DFT results

Within r2SCAN, CuSiPS (space group R3m, No. 160) is found to have a harmonic mean of the directional hole effective masses of 0.504 mₑ.

Na3K3Sb2AsH3 (space group R3, No. 146) was studied in r2SCAN, where its harmonic mean of the directional hole effective masses equals 0.778 mₑ, its largest normal-mode wavenumber at the simulation cell's Brillouin-zone center equals 2009 cm-1 and its energy of mixing ΔE_mix (reference states: KNaSbH and KNaAsH, both in space group P3m1) equals 2.234 meV atom⁻¹.

Ga4CO4 (space group Cmc21, No. 36) was studied in r2SCAN+D4 (remark: doubtful), where its harmonic mean of the directional hole effective masses equals 0.854 mₑ.

Within r2SCAN+rVV10, ordered Zn0.5Cd0.5AlAsO (space group P21, No. 4) is found to have a harmonic mean of the directional hole effective masses of 0.628 mₑ and an energy of mixing ΔE_mix (reference states: ZnAlAsO and CdAlAsO, both in space group Pca21) of -4.930 meV atom⁻¹.

LaZrPO6 (space group P312) was studied in LDA, where its harmonic mean of the directional hole effective masses equals 1.114 mₑ.

Within PBEsol, Ga2CuAgS2Te2 (space group C2, No. 5) is found to have a harmonic mean of the directional hole effective masses of 0.130 mₑ, a Hill-averaged shear modulus GH of 23.09 GPa, an E_Hill of 61.67 GPa, a largest normal-mode wavenumber at the simulation cell's Brillouin-zone center of 309.2 cm-1, a Poisson's ratio (Voigt–Reuss–Hill average) of 0.335 and a polycrystalline longitudinal elastic wave velocity vl of 4.100 km s⁻¹.

Sr2SCl2 (space group P-3m1, No. 164) was studied in r2SCAN+D3(BJ) (remark: doubtful: it relaxed to a cell whose proportions differ from the given one's by over 8%), where its harmonic mean of the directional hole effective masses equals 1.307 mₑ.

Within PBEsol+D3(BJ), CsLiSnBr6 (space group P312) (remark: doubtful) is found to have a harmonic mean of the directional hole effective masses of 1.593 mₑ.